| Compound | Space group | Case | Functional | Remark | Result |
|---|---|---|---|---|---|
| Cd3ZnTe3Se | Amm2 | - | PBEsol | - | formation energy -0.42 eV/atom |
| GaAl2BN4 | Fmm2, orthorhombic | neutral antisite boron on the gallium sublattice (B_{Ga}), calculated in a cell of 32 atoms | PBE+D3 | - | calculated largest eigenvalue gap in the neighborhood of the Fermi level 2.262 eV; calculated energy separation between the highest filled and lowest empty states 2.262 eV |
| PtNiSi2(100) | Pmn21, orthorhombic | d_slab = 3.5 Å | PBE | - | mean NN distance 2.248 Å; film thickness measured between the outermost atomic centers 1.780 Å; shortest interatomic distance 2.202 Å |
| In7GaTeSe7 | P3m1, trigonal | substitutional antimony on the selenium site (Sb_{Se}) (site 4 of 7), 1 in every 28 substituted | PBE+D3(BJ) | doubtful: the moment doesn't fit the electron count, so bands are partly filled on this k-mesh | net magnetic moment of the simulation cell (spin only) 0.870 μ_B; maximum site-projected spin moment 0.102 μ_B |
| WMo | - | (001) film, about 9 Å thick ({110} on the underlying cubic axes), with Ta for the outermost Mo | r²SCAN | - | near-Fermi-level density of states (DOS, window half-width ≈ 0.2 eV) 0.658 states/eV per atom |
| Ti3CN2 | P-3m1, trigonal | substitutional tin on the titanium site (Sn_{Ti}) (next to 3 C and 3 N), 1 in every 12 substituted | PBEsol | - | near-Fermi-level density of states (DOS, window half-width ≈ 0.4 eV) 0.363 states/eV per atom |
| Ge5Si9 | C2, monoclinic | substitutional magnesium on the silicon site (Mg_{Si}) (site 4 of 5), 11.1% Mg-doped | PBE | - | calculated largest eigenvalue gap in the neighborhood of the Fermi level 0.205 eV; calculated energy separation between the highest filled and lowest empty states 0.000 eV |
| ScTaRuFe | P4mm, tetragonal | - | PBEsol | without LO-TO splitting | highest optical phonon frequency at Γ 299 1/cm |